Computed values

At the r²SCAN level, Pb3CuLa5 (P6_3/mcm) shows an occupation n_5d per La atom of 2.1, an occupied La 5d band centre relative to EF of -1.53 eV, an occupation n_4f per La atom of 0.1, an occupied La 4f band centre relative to EF of -1.19 eV, an occupation n_3d per Cu atom of 9.7 and an occupied Cu 3d band centre relative to EF of -3.16 eV.

According to r²SCAN, Au3Rb6O (R-3) has an occupation n_4p per Rb atom of 6.0, an occupied Rb 4p band centre relative to EF of -12.88 eV, an occupation n_5d per Au atom of 9.9, an occupied Au 5d band centre relative to EF of -4.17 eV, an occupation n_2p per O atom of 5.3 and an occupied O 2p band centre relative to EF of -1.76 eV.

According to r2SCAN+U, K2CrCl5·H2O (Pnma) has an occupation n_1s per H atom of 0.4, an occupied H 1s band centre relative to the VBM of -7.52 eV, an occupation n_3p per Cl atom of 5.6 and an occupied Cl 3p band centre relative to the VBM of -1.34 eV.

According to r²SCAN, KSr2IrH8 (P-3m1) has an occupation n_3p per K atom of 6.0, an occupied K 3p band centre relative to the VBM of -14.31 eV, an occupation n_5d per Ir atom of 8.2, an occupied Ir 5d band centre relative to the VBM of -3.30 eV, an occupation n_1s per H atom of 1.4 and an occupied H 1s band centre relative to the VBM of -3.56 eV.

According to r²SCAN, BiRh2Hf2As (Pm) has an occupation n_5d per Hf atom of 2.9, an occupied Hf 5d band centre relative to the VBM of -2.58 eV, an occupation n_4d per Rh atom of 8.4, an occupied Rh 4d band centre relative to the VBM of -3.02 eV, an occupation n_6s per Bi atom of 1.6 and an occupied Bi 6s band centre relative to the VBM of -11.82 eV.

At the r2SCAN+rVV10 level, NaHgPaCl6 (P-31c) shows an occupation n_5d per Hg atom of 10, an occupied Hg 5d band centre relative to the VBM of -3.70 eV, an occupation n_6d per Pa atom of 2.5, an occupation n_5f per Pa atom of 1.6, an occupied Pa 5f band centre relative to the VBM of -2.76 eV and an occupation n_3p per Cl atom of 5.3.

At the r²SCAN level, ZnCo2Ta2Ti5 (P4/mbm) shows an occupation n_3d per Ti atom of 3.0, an occupied Ti 3d band centre relative to EF of -1.80 eV, an occupation n_5d per Ta atom of 4.0, an occupied Ta 5d band centre relative to EF of -1.68 eV, an occupation n_3d per Co atom of 7.9 and an occupied Co 3d band centre relative to EF of -2.50 eV.

At the r²SCAN level, Cu3SbP4O16 (Pm) shows an occupation n_3p per P atom of 1.1, an occupied P 3p band centre relative to the VBM of -6.21 eV, an occupation n_2p per O atom of 5.0 and an occupied O 2p band centre relative to the VBM of -4.16 eV.

At the r²SCAN level, Zn3Ti12Sb (Pmmm) shows an occupation n_5p per Sb atom of 3.8 and an occupied Sb 5p band centre relative to EF of -4.20 eV.

According to r2SCAN+rVV10, C4H4BrCu3N6 (P-1) has an occupation n_1s per H atom of 0.6, an occupied H 1s band centre relative to the VBM of -7.80 eV, an occupation n_4p per Br atom of 5.7 and an occupied Br 4p band centre relative to the VBM of -2.84 eV.

According to r²SCAN, Ti3Rh4Cu (R-3m) has an occupation n_3d per Ti atom of 2.7, an occupied Ti 3d band centre relative to EF of -3.18 eV, an occupation n_4d per Rh atom of 8.3, an occupied Rh 4d band centre relative to EF of -3.59 eV, an occupation n_3d per Cu atom of 9.7 and an occupied Cu 3d band centre relative to EF of -2.89 eV.

At the r2SCAN+rVV10 level, C18H14N2O2S2 (P2_1/c) shows an occupation n_2p per C atom of 2.7, an occupied C 2p band centre relative to the VBM of -5.70 eV, an occupation n_1s per H atom of 0.7, an occupied H 1s band centre relative to the VBM of -6.29 eV, an occupation n_2p per O atom of 4.1 and an occupied O 2p band centre relative to the VBM of -5.28 eV.

At the r2SCAN+rVV10 level, Bi2CaS4 (Pnma) shows an occupation n_6s per Bi atom of 2.0, an occupied Bi 6s band centre relative to the VBM of -9.98 eV, an occupation n_6p per Bi atom of 2.2, an occupation n_3p per S atom of 4.9 and an occupied S 3p band centre relative to the VBM of -2.29 eV.

At the r2SCAN+rVV10 level, Sc2LaTl3Te6 (C2/m) shows an occupation n_3d per Sc atom of 1.6, an occupied Sc 3d band centre relative to the VBM of -2.69 eV, an occupation n_5s per Te atom of 1.7, an occupied Te 5s band centre relative to the VBM of -11.29 eV, an occupation n_5p per Te atom of 4.5 and an occupied Te 5p band centre relative to the VBM of -2.79 eV.

At the r²SCAN level, Cs3ThF7 (Cm) shows an occupation n_5p per Cs atom of 5.9, an occupied Cs 5p band centre relative to the VBM of -4.42 eV, an occupation n_6d per Th atom of 1.1, an occupied Th 6d band centre relative to the VBM of -1.58 eV, an occupation n_5f per Th atom of 0.6 and an occupied Th 5f band centre relative to the VBM of -0.74 eV.

At the r2SCAN+rVV10 level, Ba6AsP2N (P2_1/c) shows an occupation n_5p per Ba atom of 6.0, an occupied Ba 5p band centre relative to the VBM of -13.13 eV, an occupation n_4s per As atom of 1.8, an occupied As 4s band centre relative to the VBM of -8.68 eV, an occupation n_4p per As atom of 4.8 and an occupied As 4p band centre relative to the VBM of -0.78 eV.

According to r²SCAN, Al3AuPdNiZr3 (P-6) has an occupation n_4d per Zr atom of 3.0, an occupied Zr 4d band centre relative to EF of -2.17 eV, an occupation n_3d per Ni atom of 8.8, an occupied Ni 3d band centre relative to EF of -2.41 eV, an occupation n_4d per Pd atom of 9.1 and an occupied Pd 4d band centre relative to EF of -4.05 eV.

At the r²SCAN level, Sn3Rh2Y3 (P-62m) shows an occupation n_5p per Sn atom of 2.7 and an occupied Sn 5p band centre relative to EF of -2.54 eV.

At the r²SCAN level, Ga9Ni2Sc3 (Immm) shows an occupation n_4p per Ga atom of 2.3 and an occupied Ga 4p band centre relative to EF of -3.92 eV.

According to r²SCAN, Ni5Ga2Ge (I4/mmm) has an occupation n_4s per Ge atom of 1.5, an occupied Ge 4s band centre relative to EF of -9.82 eV, an occupation n_4p per Ge atom of 3.1 and an occupied Ge 4p band centre relative to EF of -4.81 eV.

According to r²SCAN, FeNb2B2 (Immm) has an occupation n_4d per Nb atom of 4.1, an occupied Nb 4d band centre relative to EF of -2.77 eV, an occupation n_3d per Fe atom of 6.6, an occupied Fe 3d band centre relative to EF of -2.70 eV, an occupation n_2p per B atom of 2.6 and an occupied B 2p band centre relative to EF of -3.78 eV.

At the r2SCAN+rVV10 level, TlTmTe2 (R-3m) shows an occupation n_5p per Te atom of 4.5 and an occupied Te 5p band centre relative to the VBM of -2.89 eV.

At the r2SCAN+rVV10 level, Y6Te5Se (C2/m) shows an occupation n_4d per Y atom of 2.3, an occupation n_5s per Te atom of 1.6, an occupied Te 5s band centre relative to EF of -12.78 eV, an occupation n_5p per Te atom of 4.5, an occupied Te 5p band centre relative to EF of -4.42 eV and an occupation n_4p per Se atom of 4.4.

According to r²SCAN, Sn3TiBa4Si12O36 (P312) has an occupation n_5p per Sn atom of 0.9, an occupied Sn 5p band centre relative to the VBM of -4.43 eV, an occupation n_3p per Si atom of 0.9, an occupied Si 3p band centre relative to the VBM of -4.39 eV, an occupation n_2p per O atom of 5.2 and an occupied O 2p band centre relative to the VBM of -2.62 eV.

At the r²SCAN level, Bi3InZr5 (P6_3/mcm) shows an occupation n_4d per Zr atom of 3.2, an occupied Zr 4d band centre relative to EF of -2.04 eV, an occupation n_5s per In atom of 1.1, an occupied In 5s band centre relative to EF of -6.38 eV, an occupation n_5p per In atom of 2.3 and an occupied In 5p band centre relative to EF of -2.91 eV.

At the r²SCAN level, InAu2Te (P4/mmm) shows an occupation n_5s per Te atom of 1.9, an occupied Te 5s band centre relative to EF of -11.89 eV, an occupation n_5p per Te atom of 4.2 and an occupied Te 5p band centre relative to EF of -3.91 eV.

According to r²SCAN, Ta2HfSb (Cmcm) has an occupation n_5p per Sb atom of 3.5 and an occupied Sb 5p band centre relative to EF of -4.28 eV.

According to r2SCAN+rVV10, C22H16O (P-1) has an occupation n_2p per C atom of 2.8, an occupied C 2p band centre relative to the VBM of -4.96 eV, an occupation n_1s per H atom of 0.7, an occupied H 1s band centre relative to the VBM of -5.81 eV, an occupation n_2p per O atom of 4.6 and an occupied O 2p band centre relative to the VBM of -3.34 eV.

According to r²SCAN, Zn2Mg7 (P-3m1) has an occupation n_3d per Zn atom of 10 and an occupied Zn 3d band centre relative to EF of -7.58 eV.

According to r2SCAN+rVV10, C32H36FeN4 (P-1) has an occupation n_2p per C atom of 2.8 and an occupied C 2p band centre relative to the VBM of -5.94 eV.

According to r²SCAN, Tb2OSeF2 (P6_3/m) has an occupation n_5d per Tb atom of 1.3, an occupied Tb 5d band centre relative to the VBM of -3.87 eV, an occupation n_2p per O atom of 4.9, an occupied O 2p band centre relative to the VBM of -2.91 eV, an occupation n_4p per Se atom of 4.8 and an occupied Se 4p band centre relative to the VBM of -1.28 eV.

According to r²SCAN, Ga6MnY2 (Fm-3m) has an occupation n_4d per Y atom of 2.2, an occupied Y 4d band centre relative to EF of -2.68 eV, an occupation n_3d per Mn atom of 5.8, an occupied Mn 3d band centre relative to EF of -2.58 eV, an occupation n_4s per Ga atom of 1.1 and an occupied Ga 4s band centre relative to EF of -6.55 eV.